Computed values

crystal; case; method; remark; transition level above valence band of GaN (+2/+1) [eV]
a Ga vacancy near the interface of pseudomorphic Al0.5Ga0.5N on GaN(0001); 3.5 Å into the Al0.5Ga0.5N from interface 2, the N face, (000-1), of GaN against Al0.5Ga0.5N, at a site bonded to 4 N; HISS; "one site in one model; one charge is only metastable; the defect moves or rebonds away from this site; a broken-symmetry spin state; the same calculation in HSE06 missed its lab check"; -0.07
an N vacancy with added H near the interface of SiO2 on the polar faces of GaN; 5.9 Å into the GaN from interface 2, the N face, (000-1), of GaN against SiO2; HISS; "one site in one model; a metastable level in HSE06; the passivant doesn't stay bonded at the defect; the same calculation in HSE06 missed its lab check"; 2.97